DFT results

Calculations on CoLi4H5 (I4/m, tetragonal) (face: (0 0 1)) with a learned potential, on slabs that it relaxed and DFT didn't yield a ⟨γ⟩_Wulff (MLIP-relaxed slabs, not DFT-relaxed) of 0.57 J/m², a percentage area of the dominant form in the equilibrium habit, from slabs optimised with a machine-learned interatomic potential and not DFT of 49 %, a flatness of the Wulff polyhedron based on surface slabs relaxed only with a machine-learned force field of 1, an equilibrium morphology elongation (slabs optimised with an ML potential, not with DFT) of 1.02, a Wulff shape sphericity (MLIP-relaxed slabs, no DFT relaxation) of 0.88 and an area fraction of {001} facets in the Wulff shape (MLIP-relaxed slabs, no DFT relaxation) of 17 %.
Calculations on magnesium metaborate (MgB2O4) (Pbcn, orthorhombic) with a learned potential, on slabs that it relaxed and DFT didn't yield a ⟨γ⟩_Wulff (MLIP-relaxed slabs, not DFT-relaxed) of 0.73 J/m², a percentage area of the dominant form in the equilibrium habit, from slabs optimised with a machine-learned interatomic potential and not DFT of 43 %, a flatness of the Wulff polyhedron based on surface slabs relaxed only with a machine-learned force field of 1.41, an equilibrium morphology elongation (slabs optimised with an ML potential, not with DFT) of 1.038 and a Wulff shape sphericity (MLIP-relaxed slabs, no DFT relaxation) of 0.86.
Calculations on calcium perrhenate (CaRe2O8) (P-3m1, trigonal) (face: (0 0 1)) with a learned potential, on slabs that it relaxed and DFT didn't yield a ⟨γ⟩_Wulff (MLIP-relaxed slabs, not DFT-relaxed) of 0.28 J/m², a percentage area of the dominant form in the equilibrium habit, from slabs optimised with a machine-learned interatomic potential and not DFT of 42 %, a flatness of the Wulff polyhedron based on surface slabs relaxed only with a machine-learned force field of 2.31, an equilibrium morphology elongation (slabs optimised with an ML potential, not with DFT) of 1, a Wulff shape sphericity (MLIP-relaxed slabs, no DFT relaxation) of 0.80 and an area fraction of {001} facets in the Wulff shape (MLIP-relaxed slabs, no DFT relaxation) of 36.9 %.
With a learned potential, on slabs that it relaxed and DFT didn't, we obtain for TaSr2O4 (I4/mmm, tetragonal) a ⟨γ⟩_Wulff (MLIP-relaxed slabs, not DFT-relaxed) of 0.81 J/m², a percentage area of the dominant form in the equilibrium habit, from slabs optimised with a machine-learned interatomic potential and not DFT of 54 %, a flatness of the Wulff polyhedron based on surface slabs relaxed only with a machine-learned force field of 1, an equilibrium morphology elongation (slabs optimised with an ML potential, not with DFT) of 1.06 and a Wulff shape sphericity (MLIP-relaxed slabs, no DFT relaxation) of 0.93.